Simulation summary

HSE06 hybrid DFT predicts that the potassium strontium cerium oxide K₂SrCeO₄ (P2/m) has a calculated least direct gap of 4.18 eV and a calculated band gap with spin-orbit coupling of 4.06 eV. HSE06 hybrid DFT predicts that Eu2TeI2 (R-3m) has a calculated least direct gap of 2.24 eV.